Simulation summary

amorphous InGaZnO4 of low density (5.24 g/cm³), O atom (bonded to 1 In, 1 Ga and 1 Zn; 2.78 Å from the defect) at an O vacancy holding one H (charge +1; as H on metal; the missing O was bonded to 1 Ga and 2 Zn; nearest metals Ga at 1.6 Å, Zn at 2.0 Å, Zn at 2.1 Å, Zn at 3.4 Å and Ga at 3.6 Å) / r²SCAN (remark: such values missed their lab check; a learned potential made the glass) / NQCC C_Q for ¹⁷O: 5.27 MHz / asymmetry parameter η of the electric field gradient tensor: 0.38